When wurtz-stannite MgCu₂SiS₄ (biaxially strained by -0.75% in the (100) plane) is calculated with r²SCAN, the mean electron mass is 0.29 m_e.

We ran PBEsol on WAlO4 (C2/m) (+2.4% biaxial strain in the (001) plane, other dimensions held) (remark: doubtful) and found that its mean electron mass is 2.08 m_e.

We ran HSE06+D3 on GeBr4 (I-42m) (at 6 GPa) and found that its mean electron mass is 0.63 m_e.

We ran PBEsol on orthorhombic Au₂SnS₂Se (Cmc2₁) (remark: doubtful) and found that its mean electron mass is 0.33 m_e.

When monoclinic Sn₃O₄ (P2₁/c) (-1.5% [001] uniaxial strain) is calculated with rev-vdW-DF2, the mean electron mass is 0.57 m_e.

We ran PBEsol on monoclinic ordered MgHf₀.₅Zr₀.₅N₂ (P2/m) (biaxially strained by -1% in the (001) plane) (remark: doubtful) and found that its mean electron mass is 0.33 m_e.

We ran HSE06 on BaSCl (C2/m) and found that its mean electron mass is 0.71 m_e.

We ran GAM on monoclinic C₆Br₄O₆Ru₂ (C2/m) (strained +1.2% in shear between [100] and [010]) (remark: doubtful) and found that its mean electron mass is 3.87 m_e.